First-principles data

With DFT (PBEsol), we obtain for the (110) surface of K3CrH6 (space group Fm-3m) (11.9 Å film) a surface energy of 0.36 J/m2.

Calculations on the (11$\bar{2}$0) surface plane of uranium lanthanum oxide (ULa$_2$O$_6$) (space group P$\bar{3}$m1, No. 164) (3.9 Å slab) with HISS+SOC (remark: doubtful: it includes the strain energy of another functional's geometry) yield a surface energy of 0.68 J/m2.

Calculations on a KAuCl2(11-20) slab (space group P6_3/mmc, No. 194) (9.9 Å thick layer) with DFT (PBEsol) yield a surface energy of 0.10 J/m2.

With DFT (PBEsol), we obtain for the (100) surface of PbTe3 (space group P4/nmm) (11.2 Å film) a surface energy of 0.35 J/m2.

With DFT (PBEsol), we obtain for the (11$\bar{2}$0) ZnAl$_4$As$_4$Se surface (space group R3m, No. 160) (6.0 Å slab) a surface energy of 0.78 J/m2.

Calculations on the (110) surface of MoRu3Al2 (space group P4/mmm) (4.2 Å film) with PET-OMAD-S (machine-learned potential) yield a surface energy of 2.45 J/m2.

With MACE-MPA-0 (machine-learned potential), we obtain for the (10$\bar{1}$0) surface plane of tungsten cobalt germanide (WCoGe) (space group P$\bar{6}$2m, No. 189) (5.2 Å slab) a surface energy of 2.25 J/m2.

Calculations on the (010) monoclinic RhBi$_2$ surface (13.6 Å slab) with WC (remark: doubtful: it includes the strain energy of another functional's geometry) yield a surface energy of 0.94 J/m2.

Calculations on the (001) surface plane of rubidium rhenium oxide (RbReO$_4$) (space group I4$_1$/a, No. 88) (9.7 Å slab) with r2SCAN meta-GGA yield a surface energy of 0.18 J/m2.

Calculations on the (101) surface of Rh3Si (space group I4/mcm) (6.5 Å film) with HSE06 hybrid DFT (remark: doubtful: it includes the strain energy of another functional's geometry) yield a surface energy of 2.09 J/m2.

Calculations on the (11-20) surface of BaPt2In (space group P63/mmc) (11.6 Å film) with r2SCAN+SOC (remark: doubtful: it includes the strain energy of another functional's geometry) yield a surface energy of 0.89 J/m2.

Calculations on the (110) surface plane of zirconium titanium nitride (Zr$_4$TiN$_5$) (space group I4/m, No. 87) (20.1 Å slab) with r2SCAN meta-GGA yield a surface energy of 2.33 J/m2.

Calculations on the (110) surface plane of Co-Cu-Al compound CoCu$_2$Al$_4$ (space group C2/m, No. 12) (7.9 Å slab) with MACE-MPA-0 (machine-learned potential) yield a surface energy of 1.18 J/m2.

Calculations on the (001) surface plane of titanium niobium germanide (TiNbGe) (space group I4/mmm, No. 139) (14.2 Å slab) with vdW-DF2 (remark: doubtful: it includes the strain energy of another functional's geometry) yield a surface energy of 1.30 J/m2.

Calculations on the (10-10) surface of Y3IrPd2Al3 (space group P-62m) (6.0 Å film) with HSE06 hybrid DFT (remark: doubtful: it includes the strain energy of another functional's geometry) yield a surface energy of 1.30 J/m2.

With DFT (PBEsol), we obtain for a RbMo3Se3(10-10) slab (space group P6_3/m, No. 176) (8.0 Å thick layer) a surface energy of 0.16 J/m2.